Computed values

Q: What does r2SCAN+rVV10 give for the reaction Zr(SCH3)2* + 2 F* → Zr vacancy + ZrF2(SCH3)2(g) at a top Zr atom (originally bonded to 6 F; already out on the surface, 6.4 Å from its lattice site) on F-terminated m-ZrO2(-111) (18.0 F nm⁻²) (with surface reconstruction, 1.33 nm² surface cell) (remark: not checked against measurements; a state may be metastable; includes a rearrangement of the surface; the surface has many rebuilt forms, and lower ones may exist; the surface is metastable, as it has a lower form)?
A: The desorption energy of the etch product is 3.53 eV.